DFT results

According to ωB97M-V//r²SCAN+rVV10, the etch reaction GaF3(s) + 2 PEt3(g) → GaF3(PEt3)2(g) of bulk crystalline GaF3 [R-3c] (remark: only r2SCAN+rVV10 has a lab check's verdict) has an overall reaction energy per atom removed of 0.18 eV.
According to r²SCAN+rVV10, the etch reaction CuO(s) + 2 Hacnac(g) → Cu(acnac)2(g) + H2O(g) (acnac = 4-iminopent-2-en-2-olate) of bulk crystalline CuO [P21/c] (remark: r2SCAN+rVV10 distorts this crystal's cell) has an overall reaction energy per atom removed of 0.10 eV.
According to HSE06-D3(BJ)//r²SCAN+rVV10, the etch reaction ZnF2(s) + DME(g) → ZnF2(DME)(g) (DME = 1,2-dimethoxyethane) of bulk ZnF2 [P42/mnm] (remark: only r2SCAN+rVV10 has a lab check's verdict) has an overall reaction energy per atom removed of 1.55 eV.
According to RPBE//r²SCAN+rVV10, the reaction Cr* + 3 HCOOH(g) → Cr vacancy holding 3 H + Cr(HCOO)3(g) at a top Cr atom (originally bonded to 5 O) on adsorbate-free Cr2O3(01-12) (surface unit cell of 1.32 nm²) (remark: r2SCAN+rVV10 missed its lab check on which materials etch; the last uptake includes an O atom's return to its site) has an overall reaction energy per atom removed of -0.51 eV.
According to HSE06-D3(BJ)//r²SCAN+rVV10, the reaction Ba* + 2 F* + SiCl4(g) → Ba vacancy + BaFCl(g) + SiFCl3(g) at a top Ba atom (originally bonded to 7 F) on BaF2(111) (1.48 nm² cell) (remark: r2SCAN+rVV10 missed its lab check on which materials etch) has an overall reaction energy per atom removed of 5.09 eV.
According to rev-vdW-DF2//r²SCAN+rVV10, the reaction In* + 3 F* + 2 CH3COOH(g) → In vacancy + InF(CH3COO)2(g) + 2 HF(g) at a top In atom (originally bonded to 3 O and 3 F) on F-covered bixbyite In2O3(111) with 3.4 F atoms per nm² (surface unit cell of 1.78 nm²) (remark: r2SCAN+rVV10 missed its lab check on which materials etch) has an overall reaction energy per atom removed of 4.50 eV.
According to ωB97M-V//r²SCAN+rVV10, the reaction Sn* + 4 F* + 3 C2H6(g) → Sn vacancy + SnF(C2H5)3(g) + 3 HF(g) at a top Sn atom (originally bonded to 6 F) on SnF4(001) (1.65 nm² cell) (remark: r2SCAN+rVV10 missed its lab check on which materials etch) has an overall reaction energy per atom removed of 6.26 eV.
According to rev-vdW-DF2//r²SCAN+rVV10, the reaction Al* + 3 F* + Zn(C2H5)2(g) → Al vacancy + AlF2(C2H5)(g) + ZnF(C2H5)(g) at a top Al atom (originally bonded to 6 F) on α-AlF3(01-12), six-coordinated site (surface unit cell of 1.92 nm²) (remark: r2SCAN+rVV10 missed its lab check on which materials etch) has an overall reaction energy per atom removed of 5.30 eV.
According to r²SCAN+rVV10, the reaction Sn* + 4 F* + 3 HBr(g) → Sn vacancy + SnFBr3(g) + 3 HF(g) at a top Sn atom (originally bonded to 5 O and 1 F) on fluorinated rutile SnO2(110), with 9.3 F per nm² (1.29 nm² cell) (remark: this method missed its lab check on which materials etch; sensitive to the slab's thickness) has an overall reaction energy per atom removed of 4.28 eV.
At the HSE06-D3(BJ)//r²SCAN+rVV10 level, the reaction Zr* + 4 F* + 3 Si(CH3)3(OCH3)(g) → Zr vacancy + ZrF(OCH3)3(g) + 3 SiF(CH3)3(g) at a top Zr atom (originally bonded to 6 F) on β-ZrF4(-111) (1.80 nm² cell) (remark: r2SCAN+rVV10 missed its lab check on which materials etch) shows an overall reaction energy per atom removed of 2.10 eV.
According to rev-vdW-DF2//r²SCAN+rVV10, the reaction Ca* + 2 Htfac(g) → Ca vacancy holding 2 H + Ca(tfac)2(g) (tfac = trifluoroacetylacetonate) at a top Ca atom (originally bonded to 5 O) on adsorbate-free CaO(100) (surface unit cell of 1.37 nm²) (remark: r2SCAN+rVV10 missed its lab check on which materials etch) has an overall reaction energy per atom removed of -0.64 eV.
At the rev-vdW-DF2//r²SCAN+rVV10 level, the reaction La* + 3 Cl* + 2 Hdmae(g) → La vacancy + LaCl(dmae)2(g) + 2 HCl(g) (dmae = 2-dimethylaminoethoxide) at a top La atom (originally bonded to 8 Cl) on (10-10) LaCl3 surface (surface unit cell of 1.96 nm²) (remark: r2SCAN+rVV10 missed its lab check on which materials etch) shows an overall reaction energy per atom removed of 4.31 eV.